Calculated properties

## Zr2SiGe3 [#8]
MACE-MPA-0 (machine-learned potential) results
energy of mixing from ZrGe2 and ZrSi2 in the Cmcm structure: 12.52 meV/atom